{"formula": "IGZO (InGaZnO4)", "sg": "P2/m", "case": "Sn_In–V_In center, Ga and Zn ordered in rows, charge -1, spin 1/2, on the In site with 6 O at a mean 2.19 Å and the In site with 6 O at a mean 2.19 Å, about C1 symmetry, nucleus: In with 6 O at 2.09 to 2.26 Å, 2.23 Å from the atom with the most spin", "xc": "HSE06 hybrid DFT", "¹¹⁵In nuclear quadrupole coupling constant [MHz]": 159, "electric field gradient asymmetry parameter": 0.49, "Voronoi atomic spin population ρ [electrons]": -0.005, "PAW-sphere s spin population of the atom [electrons]": -0.003, "site-projected net spin of p character (PAW sphere) [electrons]": -0.005}
{"formula": "bixbyite In2O3", "sg": "Ia-3", "case": "interstitial N, charge 0, spin 1/2, about C1 symmetry, nucleus: In with 6 O at 2.07 to 2.30 Å, 2.99 Å from the atom with the most spin", "xc": "PBEsol on HSE06 geometries", "¹¹⁵In nuclear quadrupole coupling constant [MHz]": 178, "Voronoi atomic spin population ρ [electrons]": 0.000}